* Fe2Rh5Cu (space group I4/mmm): GGA-PBEsol E_f 0.0 eV per atom
* ZrW2VSi4 (space group C2/m, #12): vdW-DF-cx (remark: doubtful: it includes the strain energy of another functional's geometry) E_f -0.1 eV per atom
* YSc4N5 (space group R-3m, #166): LDA (remark: doubtful: it includes the strain energy of another functional's geometry) E_f -2.2 eV per atom
* BAlPSb (space group I212121, #24): r²SCAN E_f 0.0 eV per atom
* Cs4Ag2AsBi (space group Amm2): r²SCAN E_f -0.5 eV per atom
* ReCoSi (space group P-62m): OFR2 (remark: doubtful: it includes the strain energy of another functional's geometry) E_f -0.3 eV per atom
* W3SiC (space group Cmcm): HSE06 (remark: doubtful: it includes the strain energy of another functional's geometry) E_f 0.0 eV per atom
* CsInSnF6 (space group P312, #149): GGA-PBEsol E_f -2.4 eV per atom
* Cd3Hg3S4Te2 (space group P3m1, #156): PBEsol+D3(BJ) (remark: doubtful: it includes the strain energy of another functional's geometry) E_f -0.3 eV per atom
* Ta5Fe (space group Cmmm, #65), ferromagnetic: r²SCAN E_f 0.1 eV per atom
* ordered Sr0.5Ca0.5HfO3 (space group Pmn21, #31): r²SCAN (remark: doubtful) E_f -3.7 eV per atom
* La2NSeF (space group C2/m, #12): SG4 (remark: doubtful: it includes the strain energy of another functional's geometry) E_f -2.4 eV per atom
* Ga3AlPSb3 (space group R3m): r2SCAN+D3(BJ) (remark: doubtful: it includes the strain energy of another functional's geometry) E_f -0.2 eV per atom
* Zr2Pt3S5Se5 (space group P3m1, #156): rev-vdW-DF2 E_f -0.9 eV per atom
* Cu2ZnGeS4 (space group Ama2, #40): GGA-PBEsol E_f -0.4 eV per atom
* Pd4AuIn (space group C2/m, #12): RPA@r2SCAN E_f -0.4 eV per atom